Compound, Space group, Case, Functional, Energy of formation [eV/atom]
NbNiPt, Pmmm, 1 + 1 superlattice, PBEsol, -0.52